When Ga₅AlP₆ (Cm, #8) is calculated with PBEsol, the electron effective mass is 0.20 m_e.
We ran PBEsol on thortveitite-type In₂Ge₂O₇ (C2/m, #12) (uniaxially strained by +2.4% along [001], zero transverse strain) and found that its electron effective mass is 0.22 m_e.
When ordered Mg₀.₄Zn₀.₆O (Cm, #8) ((001) in-plane biaxial strain of -2.4%) is calculated with PBEsol, the electron effective mass is 0.24 m_e.
When tetragonal Sr₂MgWO₆ ((001) in-plane biaxial strain of -1.2%) is calculated with LDA, the electron effective mass is 1.18 m_e.